TASK predicts that InYS$_{2}$ (R3m, no. 160) has a hole mass (harmonic mean over directions) of 0.369 m_e. BEEF-vdW gives HgSn$_{2}$Pb$_{2}$Se$_{5}$ (Cm, no. 8) a hole mass (harmonic mean over directions) of 0.255 m_e.